RbS6Tb3Tl2 (space group No. 12)
functional: HSE06
calculated band gap: 2.35 eV

LaP2Pt2Sr (space group No. 164), (11-20) surface plane, 6.2 Å film
functional: HISS
calculated band gap: 0.00 eV

Sc3AuO6 (space group P-1), (100) surface, 9.6 Å film
functional: r2SCAN+D3(BJ)
calculated band gap: 2.40 eV

BaCaSb (space group P4/nmm), (100) surface, 7.4 Å film
functional: r2SCAN
calculated band gap: 0.00 eV

La2Mg4PdPt (space group No. 38)
functional: HISS
calculated band gap: 0.00 eV

Al3Cu2 (space group No. 164), (11-20) surface plane, 6.1 Å film
functional: HSE06
calculated band gap: 0.00 eV

Co2PtTe6 (space group No. 162)
functional: HSE03
calculated band gap: 0.00 eV

Ni2PdPt (space group No. 166), (11-20) surface plane, 5.3 Å film
functional: HSE06
calculated band gap: 0.00 eV

TaCo6Si6 (space group P6/mmm), (10-11) surface, 3.6 Å film
functional: HISS
calculated band gap: 0.00 eV

AlCo2Mo (space group No. 225), (110) surface plane, 10.3 Å film
functional: PBEsol
calculated band gap: 0.00 eV

CrGaS3 (space group No. 36)
functional: PBE0-1/3
calculated band gap: 3.22 eV

AlCu2 (space group No. 164)
functional: HSE06
calculated band gap: 0.00 eV